Calculated properties

r²SCAN predicts that KSc8Ta8C12Br8 (P-3m1) has a compression modulus of 66 GPa. r²SCAN predicts that Ca2Th3Ge3C (P63/mcm) has a theoretical electronic band gap of 0.00 eV.